With r2SCAN, we obtain for Ca₄Zn (I4/mmm, no. 139) (on the lattice of Sr4Zn) a DOS within ~0.2 eV of E_F of 1.071 states/eV per atom. With AM05, we obtain for HfV₅ (Cmmm, no. 65) (on the lattice of NbV5) a DOS within ~0.2 eV of E_F of 1.654 states/eV per atom. With LDA, we obtain for ZrNiSi₂ (P4/nmm, no. 129) a DOS within ~0.2 eV of E_F of 0.601 states/eV per atom. Calculations on L12 Fe₃Ga (+2% biaxial strain in the (001) plane, other dimensions held) with LAK yield a DOS within ~0.2 eV of E_F of 0.695 states/eV per atom, a Fermi-surface average of v_F of 3.511 10⁵ m/s, a near-E_F spin polarization of -54.47 %, a maximum spin magnetic moment on a single atom of 2.912 Bohr magnetons, a strain energy per atom of 6.762 meV per atom and a mean in-plane normal stress in the tension-positive convention of 3.822 GPa. Experimentally, unstrained Fe3Ga (Fm-3m) has an ordered moment of 1.5 μB (for Fe, 298 K, site A).